Calculated properties

## monoclinic RaMn2O3 (C2/m, monoclinic)
r²SCAN+rVV10 results
maximum atom-resolved spin moment: 4.112 μ_B

## monoclinic CoC4N2H8O4 (C2/m, monoclinic)
HSE06+D3 results
maximum atom-resolved spin moment: 2.728 μ_B

## rhombohedral Pt3Pd5 (R-3m, rhombohedral), nickel dopant on a palladium site (site 3 of 3), 1 out of 20
r2SCAN results
maximum atom-resolved spin moment: 1.279 μ_B

## orthorhombic CrInSe3 (Cmc21, orthorhombic)
HSE06 results
maximum atom-resolved spin moment: 3.198 μ_B

## BaCuO6I (P312)
N12 results
maximum atom-resolved spin moment: 0.793 μ_B

## hexagonal RbNiBr3 (10-10) surface (P63/mmc, hexagonal), 18.8 Å thin film
WC results
remark: not the ground state
maximum atom-resolved spin moment: 1.376 μ_B

## rhombohedral Cr3GaTiSe8 (R3m, rhombohedral)
r2SCAN results
maximum atom-resolved spin moment: 2.986 μ_B

## tetragonal CdFe2O4 (I41/amd, tetragonal)
LDA results
maximum atom-resolved spin moment: 3.957 μ_B